Computed values

With r²SCAN, we obtain for AlCr<sub>2</sub>Se<sub>4</sub> [Fd-3m] an average volume of aluminum atoms by Bader partitioning of 7.2 Å³, an average volume of chromium atoms by Bader partitioning of 11.2 Å³ and an average volume of selenium atoms by Bader partitioning of 30.0 Å³.